compound  system  functional  remark  isotropic hf interaction constant a of ⁶⁹Ga [MHz]  Ga-69 dipolar hyperfine constant A_dip (A∥ = A_iso + 2A_dip) [MHz]
hexagonal gallium(III) nitride  F–Fe complex (F_N–Fe_Ga), charge +2, spin 5/2, about Cs symmetry, nucleus: Ga with 4 N at 1.94 to 1.95 Å, 3.23 Å from the atom with the most spin  DD-PBE0 on HSE06 geometries  the isotropic part lacks core polarization  7.73  1.63
beta-gallium(III) oxide  Ca–F complex (Ca_Ga–F_O), charge +1, spin 1/2, on the O site with 3 Ga at a mean 1.91 Å and the Ga site with 6 O at a mean 2.00 Å, about C1 symmetry, nucleus: Ga with 6 O at 1.94 to 2.08 Å, 4.4 Å from the atom with the most spin  DD-PBE0 on HSE06 geometries  the isotropic part lacks core polarization  -8.90  0.76
zinc blende gallium(III) arsenide  Si–vacancy complex (Si_As–Va_As), charge +1, spin 1/2, about Cs symmetry, nucleus: Ga with 4 As at 2.45 to 2.47 Å, 4.02 Å from the atom with the most spin, mean of 2 alike  HSE06  this charge is never the stable one; the isotropic part lacks core polarization  53.5  4.18